* wurtzite AlN with Sc on 33.3% of the cation sites, (0001) film at +3% biaxial strain, one quasi-random Al32Sc16N48 cell, uniform polarization reversal through the layered hexagonal structure: DFT-LDA P_s along c (ΔP/2) 76.9 μC/cm2
* polar orthorhombic (Pca21) Hf0.5Zr0.5O2 with Sc on 12.5% of the cation sites and compensating vacancies on 3.12% of the O sites, (111) film at +2% biaxial strain, one quasi-random Hf14Zr14Sc4O62 cell: r2SCAN+rVV10 (remark: the polar phase is strongly distorted) crystal density 7.523 g/cm3, effective polar vibrational mode frequency 239 cm⁻¹
* (001)-oriented monoclinic HfO2 on amorphous SiO2, Hf atom (bonded to 5 O at 1.97 to 2.17 Å; 2.3 Å from the defect's centre; 1.2 Å into the monoclinic HfO2 from the interface) at an O vacancy (charge +2; 0.5 Å into the monoclinic HfO2 from the interface) in a stack: r2SCAN ΔSCF on HSE06 geometries (remark: atoms' shifts narrowly missed their lab check; one small model of the interface; atoms move off their sites; the frozen core made Hf's shifts 21% too large in test molecules) Hf 4f BE shift vs. the same atom without the defect 0.74 eV
* electron ionization of gaseous PtCl2(CO) with neutral loss of PtCl2 to leave CO⁺ and 2 free electrons: B2GP-PLYP-D3(BJ)//ωB97X-D3(BJ) (remark: not checked against measurements) E_th (thermochemical, 0 K) 15.84 eV
* the gas-phase dissociative ionization e⁻ + iPrOH → iPr⁺ + OH + 2 e⁻, parent molecule: isopropanol: r2SCAN-D4//ωB97X-D3(BJ) E_th (thermochemical, 0 K) 11.13 eV
* amorphous In-Ga-Zn oxide (In:Ga:Zn = 2:1:1), O atom (neighbours Zn at 1.97 Å (which has 4 O), In at 2.02 Å (4 O), In at 2.23 Å (6 O), In at 2.48 Å (6 O); 2.42 Å from the defect) at an O vacancy (charge +1; the missing O was bonded to 2 In and 2 Zn; nearest metals Zn at 1.8 Å, Zn at 1.9 Å, In at 2.0 Å, In at 2.4 Å and Ga at 3.7 Å): HSE06 on r2SCAN geometries (remark: not checked against measurements; a learned potential made the glass; it may ionize in a larger cell; this form is never the stable one in HSE06) A_iso(¹⁷O) -49.6 MHz, smallest-magnitude principal component of the oxygen-17 hyperfine interaction -40.7 MHz, principal ¹⁷O hyperfine coupling constant of intermediate magnitude -41.2 MHz, largest-magnitude principal value of the ¹⁷O hyperfine tensor -66.9 MHz
* O vacancy with 2 added H atoms near the amorphous Al2O3/bixbyite In2O3(001) interface, at a depth of 2.4 Å from interface 1 in bixbyite In2O3: HISS (remark: one site in one model; the passivant doesn't stay bonded at the defect; a nearby site is lower; a lower state of another sort isn't counted; its depth differs with its charge; not checked against measurements) binding energy (positive if bound) relative to 2 free H atoms (Fermi level at the VBM of bixbyite In2O3) 10.55 eV, binding energy (positive if bound) relative to 2 free H atoms (Fermi level at mid-gap of bixbyite In2O3) 7.00 eV
* HfO2 (hafnium oxide) (Pca2_1), N replacing O next to Al replacing Hf, energetically preferred configuration in each charge state: DD-r2SCAN (remark: not checked against measurements) trap level E_t − E_v (+3/+1) 2.32 eV, pressure coefficient of the (+3/+1) transition level relative to the valence band maximum -2 meV/GPa, linear pressure coefficient of E_CBM − ε(+3/+1) 13 meV/GPa